DFT results

ordered In$_{0.8}$Al$_{0.2}$P$_{0.6}$Sb$_{0.4}$ (space group I$\bar{4}$m2), germanium atom occupying an antimony lattice site, 1 out of 6 / HSE06 / calculated gap between filled and empty levels: 0.000 eV
W2MoCrC4 (space group P-62m) / HSE06 / calculated band gap: 0.00 eV
V$_{2}$PtSi$_{2}$ (space group P4/mbm), (1 0 0) surface, 9.3 Å slab / PBEsol / calculated band gap: 0.00 eV
YPd6Sb (space group P4/mmm) / r²SCAN / lattice constant a: 5.712 Å / lattice constant c: 4.095 Å / density: 10.55 g/cm³ / mean distance to the nearest neighbour: 2.840 Å / mean distance from Sb to its 12 nearest neighbours: 2.859 Å
ZrTa2Pt2Se10 (space group P3m1), neutral Pt vacancy (site 1 of 2), 45-atom cell / rVV10 / density of states within about 0.4 eV of the Fermi level: 0.427 states/eV per atom
orthorhombic perovskite CsPbCl$_{3}$, neutral missing chlorine atom (site 2 of 2), 40-atom supercell, elemental reference states / r²SCAN+rVV10 (remark: doubtful) / defect formation energy: 3.69 eV
Mn5Co6Si (space group Immm) / r²SCAN / density of states within about 0.4 eV of the Fermi level: 0.577 states/eV per atom / spin polarisation near the Fermi level: 71.87 % / largest spin moment on one atom: 3.142 μB
SrNi$_{4}$O$_{8}$ (space group R$\bar{3}$m), antimony atom occupying a nickel lattice site (site 1 of 2), 1 out of 8 / PBEsol+DMFT / largest lasting moment of a d shell in the paramagnet: 1.707 μB / largest instantaneous moment of a d shell: 1.796 μB
CaCu$_{2}$GeSe$_{4}$ (space group I$\bar{4}$2m), (1 0 0) surface, 12.2 Å slab / LDA (remark: doubtful: it includes the strain energy of another functional's geometry) / surface energy: 0.83 J/m2
ordered Sn$_{0.5}$Si$_{0.25}$Ge$_{0.25}$ (space group P6$_{3}$mc) / MACE-MPA-0 (machine-learned potential) / energy of formation: 0.09 eV/atom
Ni$_{2}$In$_{3}$ (space group P$\bar{3}$m1), yttrium atom occupying an indium lattice site (6-fold site), 16.7% Y substitution / r²SCAN / density of states within about 0.4 eV of the Fermi level: 0.384 states/eV per atom
Ba2GaAsP (space group Pmmn), (100) surface, 4.3 Å film / WC (remark: doubtful: it includes the strain energy of another functional's geometry) / surface energy: 0.61 J/m2
TaV$_{2}$Fe$_{3}$ (space group P4/mmm), neutral missing iron atom (4-fold site), supercell of 24 atoms / PBEsol (remark: doubtful) / density of states within about 0.4 eV of the Fermi level: 1.012 states/eV per atom
CrFeRh$_{4}$Ga$_{2}$ (space group P4/mmm), palladium atom occupying a rhodium lattice site, 1 out of 16 / r²SCAN / substitution energy: 0.50 eV
A15 Nb$_{3}$Al (space group Pm$\bar{3}$n), rhodium atom occupying an aluminum lattice site, 1 out of 8 / PBEsol / substitution energy: -0.70 eV
LuCuO$_{3}$ (space group R$\bar{3}$c) / BEEF-vdW / reflectance at 589 nm: 41.80 % / refractive index at 589 nm: 1.872 / extinction coefficient at 589 nm: 2.149 / refractive index at 193 nm: 2.457 / extinction coefficient at 193 nm: 0.544